When L12 scandium trialuminide (Pm-3m) (+2.4% biaxial strain in the (111) plane, other dimensions held) is calculated with r2SCAN meta-GGA, the near-Fermi-level density of states (DOS, window half-width ≈ 0.2 eV) is 0.326 states/eV per atom, the average band velocity magnitude at EF is 7.291 10⁵ m/s, the unscreened plasma energy averaged over polarisation directions is 5.785 eV, the ωp (basal plane) is 5.780 eV, the Drude ħω_p (c-axis component) is 5.795 eV and the ρ × λ (directional average) is 13.49 10⁻¹⁶ Ω m².
When AlBNP (P3m1) (at 8 GPa) is calculated with GW (G₀W₀@PBE), the calculated Eg is 1.92 eV.